Ta₄NiGa in P4/mcc / r²SCAN / E_form: -0.3 eV per atom
Sr₂GaBi₅ in I4mm / r²SCAN+rVV10 / E_form: -0.5 eV per atom
Mg₂ZnAl₉ in P4/mmm / r²SCAN / E_form: 0.0 eV per atom
Sc₆InP₂S₃ in C2/m / r²SCAN / E_form: -1.7 eV per atom